Simulation summary

gas-phase reaction AlH2(N(CH3)2) → AlH2(CH3NCH2) + H
functional: optB88-vdW//PBE0-D3(BJ)
remark: not checked against measurements
enthalpy change for the reaction at 298 K: 363.7 kJ/mol

gas-phase reaction HfCl3(OEt) → HfCl3(OH) + C2H4
functional: r²SCAN-D4//PBE0-D3(BJ)
remark: not checked against measurements
ΔH(298 K) of reaction: 77.6 kJ/mol

gas-phase reaction Al(C2H5)2(EtCp) → Al(cyclo[C(CH2)CHCHCHCH])(C2H5)2 + CH3
functional: ωB97M-V//PBE0-D3(BJ)
remark: not checked against measurements
enthalpy change for the reaction at 298 K: 322.7 kJ/mol

gas-phase reaction Al(C2H5)2(hfac) → AlH(C2H5)(hfac) + C2H4, hfac: hexafluoroacetylacetonate
functional: r²SCAN-D4//PBE0-D3(BJ)
remark: not checked against measurements
enthalpy change for the reaction at 298 K: 131.4 kJ/mol

the gas-phase reaction HfCpCl3 + HOSiH2OSiH2OH → Hf(OSiH2OSiH2OH)Cl3 + CpH, second reactant: a molecular model of a pair of neighbouring silanols; surface modeled: silica
functional: PW6B95-D3(BJ)//ωB97X-D3(BJ)
remark: not checked against measurements; the new group bends back onto the metal, which a surface may not allow
molar reaction enthalpy Δ_rH at T = 298 K: -28.6 kJ/mol

the gas-phase reaction H2O + cyclo[NHSiH2NHSiH2] → NH2SiH2NHSiH2OH, second reactant: a molecular model of a silazane ring of two Si; surface modeled: silicon nitride
functional: r²SCAN-D4//ωB97X-D3(BJ)
remark: not checked against measurements; a structure keeps a stray imaginary mode
molar reaction enthalpy Δ_rH at T = 298 K: -139.0 kJ/mol

the gas-phase reaction SiMe3(OMe) + NH3 → SiMe3(NH2) + MeOH
functional: ωB97M-V//PBE0-D3(BJ)
remark: not checked against measurements
ΔH(298 K) of reaction: 50.4 kJ/mol
reaction Gibbs energy, Δ_rG, at T = 298 K and p = 1 bar: 45 kJ/mol
reaction Gibbs energy, Δ_rG, at T = 500 K and p = 1 bar: 40 kJ/mol
reaction Gibbs energy, Δ_rG, at T = 700 K and p = 1 bar: 35 kJ/mol

the gas-phase ligand exchange RuCp2 + AlCl3 → RuCpCl + AlCpCl2
functional: PBE0-D3(BJ)//ωB97X-D3(BJ)
remark: not checked against measurements
molar reaction enthalpy Δ_rH at T = 298 K: 239.1 kJ/mol

gas-phase reaction of Pt(CH3)2(CO)2 with NH3 giving the oxidative-addition product PtH(CH3)2(NH2)(CO)2
functional: CCSD(T)//ωB97X-D3(BJ)
remark: the same calculation in ωB97M-V missed its lab check on transition metals' reaction enthalpies
molar reaction enthalpy Δ_rH at T = 298 K: 151.0 kJ/mol

gas-phase reaction Al(CH3O)I2 → AlI2 + CH3O
functional: rev-vdW-DF2//PBE0-D3(BJ)
remark: not checked against measurements
enthalpy change for the reaction at 298 K: 422.7 kJ/mol

gas-phase reaction of Ru(CO)4 with Si2H6 giving the oxidative-addition product Ru(SiH3)2(CO)4
functional: ωB97M-V//ωB97X-D3(BJ)
remark: this method missed its lab check on transition metals' reaction enthalpies
molar reaction enthalpy Δ_rH at T = 298 K: -199.5 kJ/mol
ΔG_rxn (100 °C, 1 bar): -134.5 kJ/mol
ΔG_rxn (200 °C, 1 bar): -116.8 kJ/mol
ΔG_rxn (300 °C, 1 bar): -99.2 kJ/mol
ΔG_rxn (400 °C, 1 bar): -81.7 kJ/mol

gas-phase reaction WOCl → WCl + O
functional: optB88-vdW//PBE0-D3(BJ)
remark: not checked against measurements
enthalpy change for the reaction at 298 K: 772.7 kJ/mol

the gas-phase reaction Nb(CH3)3Cl2 → Nb(CH3)Cl2 + C2H6
functional: r²SCAN-D4//PBE0-D3(BJ)
remark: not checked against measurements
enthalpy change for the reaction at 298 K: 96.0 kJ/mol

gas-phase reaction MoHI3 → MoI2 + HI
functional: CCSD(T)//PBE0-D3(BJ)
remark: not checked against measurements
ΔH(298 K) of reaction: 199.0 kJ/mol

gas-phase conversion of MoF5 to Mo(SiH3)F4 via silylation by SiH4 with release of HF
functional: PBE0-D3(BJ)//ωB97X-D3(BJ)
remark: not checked against measurements
molar reaction enthalpy Δ_rH at T = 298 K: 57.8 kJ/mol

gas-phase reaction MoCl5 + cyclo[NHSiH2NHSiH2] → Mo(NHSiH2NHSiH2Cl)Cl4, second reactant: a molecular model of a silazane ring of two Si; surface modeled: silicon nitride
functional: PBE0-D3(BJ)//ωB97X-D3(BJ)
remark: not checked against measurements; a structure keeps a stray imaginary mode
molar reaction enthalpy Δ_rH at T = 298 K: -165.0 kJ/mol

gas-phase oxidative addition Ru(Me-amd)2(CO) + H2O → RuH(Me-amd)2(OH)(CO), Me-amd: N,N'-dimethylacetamidinate
functional: PBE0-D3(BJ)//ωB97X-D3(BJ)
remark: the same calculation in ωB97M-V missed its lab check on transition metals' reaction enthalpies
molar reaction enthalpy Δ_rH at T = 298 K: 36.5 kJ/mol

ligand-exchange pathway from MoF6 + Al(C2H5)3 to Mo(C2H5)F5 + Al(C2H5)2F in the gas phase
functional: PW6B95-D3(BJ)//ωB97X-D3(BJ)
remark: not checked against measurements
molar reaction enthalpy Δ_rH at T = 298 K: -107.5 kJ/mol

gas-phase reaction Si(NMe2)3(OEt) → Si(NMe2)3(OH) + C2H4
functional: ωB97M(2)//PBE0-D3(BJ)
remark: not checked against measurements
ΔH(298 K) of reaction: 60.9 kJ/mol

the gas-phase reaction Ti(C5Me5)(OMe)3 + H2 → TiH(OMe)3 + C5Me5H
functional: r²SCAN-D4//PBE0-D3(BJ)
remark: not checked against measurements
ΔH(298 K) of reaction: 152.4 kJ/mol

ligand-exchange pathway from WOF4 + BH3 to WH(O)F3 + BH2F in the gas phase
functional: PW6B95-D3(BJ)//ωB97X-D3(BJ)
remark: not checked against measurements
molar reaction enthalpy Δ_rH at T = 298 K: -20.3 kJ/mol

the gas-phase reaction BHBr2 → BBr2 + H
functional: optB88-vdW//PBE0-D3(BJ)
remark: not checked against measurements
enthalpy change for the reaction at 298 K: 421.4 kJ/mol

gas-phase reaction CH3C(CH2)OH → CH3CCH + H2O
functional: optB88-vdW//PBE0-D3(BJ)
remark: not checked against measurements
enthalpy change for the reaction at 298 K: 127.9 kJ/mol

gas-phase reaction Rh(MeCp)(CO)2 + H2 → RhH(CO)2 + MeCpH
functional: PBE0-D3(BJ)
remark: not checked against measurements
ΔH(298 K) of reaction: 172.2 kJ/mol
entropy of reaction, ΔS_rxn (T = 298 K, P = 1 bar): 77 J/(mol K)